DFT results

| Compound | Symmetry | Case | Theory | Remark | E_form [eV] |
|---|---|---|---|---|---|
| Zr₂Ni₃Sn₂ | R3m | Sn_Zr (q = 0) defect (13-fold site), 28 atoms per supercell, pure elements as reference | GGA-PBEsol | - | 2.2 |
| TiMo₅Ge₂ | P4̄m2 | Ge_Mo (q = 0) defect (next to 2 Ti), 32 atoms per supercell, pure elements as reference | HSE06 hybrid DFT | doubtful: it includes the strain energy of another functional's geometry | 1.8 |
| Zn₄SSe₃ | I4̄2m | V_Se (q = 0) defect (site 1 of 2), 32 atoms per supercell, pure elements as reference | GGA-PBEsol | - | 3.5 |
| HfSnS4 | C2/m | neutral Hf vacancy, 36-atom cell, from the pure elements | MACE-MPA-0+D3(BJ) (machine-learned potential) | doubtful | 7.2 |
| Cs₂SnSb₂ | C2/c | V_Sb (q = 0) defect, 30 atoms per supercell, pure elements as reference | GGA-PBEsol | - | 0.9 |
| Ba₂CuTeO₆ | I4/mmm | V_O (q = 0) defect (5-fold site), 30 atoms per supercell, pure elements as reference | MACE-MPA-0 (machine-learned potential) | - | 2.1 |
| CuInGa₄Se₈ | P4̄2m | Hᵢ (q = 0) defect, 28 atoms per supercell, pure elements as reference | optB88-vdW | doubtful: it includes the strain energy of another functional's geometry | 1.2 |
| PdNi₂Ag₃In₉ | P3m1 | V_In (q = 0) defect (next to 3 Ag, 6 In, 1 Ni and 1 Pd), 45 atoms per supercell, pure elements as reference | BEEF-vdW | doubtful: it includes the strain energy of another functional's geometry | 0.4 |
| Zr₆MnIn₂ | P6̄2m | Zrᵢ (q = 0) defect, 27 atoms per supercell, pure elements as reference | GGA-PBEsol | - | 3.0 |
| La₂PdSb₂ | P6₃mc | Pdᵢ (q = 0) defect, 40 atoms per supercell, pure elements as reference | r2SCAN meta-GGA | doubtful: it includes the strain energy of another functional's geometry | -0.1 |
| ZrSi₂C₃ | Pmm2 | V_C (q = 0) defect (site 4 of 4), 48 atoms per supercell, pure elements as reference | GGA-PBEsol | - | 2.9 |
| In₃AsSb₂ | Cm | In_As (q = 0) defect (5-fold site), 24 atoms per supercell, pure elements as reference | GGA-PBEsol | - | 0.2 |
| CsKNa2Te2 | P4mm | neutral Ne interstitial, 24-atom cell, from the pure elements | MACE-MPA-0 (machine-learned potential) | - | 0.2 |
| Ir₃RhAl₆ | P3m1 | V_Al (q = 0) defect (site 5 of 6), 30 atoms per supercell, pure elements as reference | BLYP | doubtful: it includes the strain energy of another functional's geometry | 2.2 |
| CuAuSn | F4̄3m | Au_Cu (q = 0) defect, 24 atoms per supercell, pure elements as reference | DFT-LDA | doubtful: it includes the strain energy of another functional's geometry | -0.2 |
| CsCl-type LaTl | Pm-3m | neutral La vacancy, 32-atom cell, La-rich | GGA-PBEsol | - | 1.7 |